DFT results

perovskite SrTiO3 with 1 Hf for Ti in 4 formula units, (110) film at 0% biaxial strain, space group P1, pseudocubic axes a ≤ b, single domain at 0 K and fixed strain | r²SCAN+rVV10 with PBEsol's Born charges and ε∞ (remark: this method missed its lab check; for one orientation of the dopants; seems to include a switch that may be irreversible; the cell is polar, so this may be a frozen ferroelectric's response; omits the quantum motion that keeps real SrTiO3 non-polar) | out-of-plane ε_r between E = −1 and +1 MV/cm: 207 | induced out-of-plane polarisation at a field of 1 MV/cm, in the stiffer sense: 6.23 μC/cm² | out-of-plane energy storage density at 1 MV/cm (stiffer polarity): 2.88 J/cm³
breakup of the free negative ion InF(OH)₂⁻ into In(OH)₂ and F⁻ fragments | ωB97M-V//ωB97X-D3(BJ) (remark: not checked against measurements) | reaction energy for dissociation at 0 K: 2.90 eV
Ni in place of one Ta atom in the top plane of the Ta(110) surface | RPBE on rescaled rev-vdW-DF2 geometries (remark: the same calculation in rev-vdW-DF2 missed its lab check on pure metals) | substitutional defect formation energy E_f (μ_Ni from ferromagnetic bulk Ni, μ_Ta from bulk Ta): -0.46 eV | segregation energy relative to the equivalent site 4.6 Å below the surface (negative if this site is favored): -0.44 eV
CH₃N(CH₃)CH₂CHN(CH₃)CH₃(ads) → CH₃N(CH₃)CH₂CH(ads) + N(CH₃)₂(ads) on CoSi₂(111) with Si termination | rev-vdW-DF2 (remark: not checked against measurements) | reaction energy with each species adsorbed separately: -0.97 eV